DFT results

compound, space group, case, theory, remark, binding energy of the most weakly bound Cu atom [eV]
YCuS2, "P3m1, #156", element: Cu, r2SCAN meta-GGA, may include the filling of a band, 0.69